According to r²SCAN+rVV10, Ni$_{14}$In$_7$WTe$_{14}$ in P6$_3$/m has a volume of 20.2 A^3/atom. At the r²SCAN level, LuAlO3 in P63/mmc shows a volume of 11.3 A^3/atom.